Crystal & Space group & Theory & Rashba contribution to the spin texture at the conduction band edge (r2SCAN) [%] & ΔE_valley (VBM, r2SCAN) [meV] \\
\hline
InTaCl3 & R-3 & r2SCAN with spin-orbit coupling & 0.00 & 0.000 \\